SnAgY [F-43m, No. 216] / GGA-PBEsol / formation energy: -0.6 eV per atom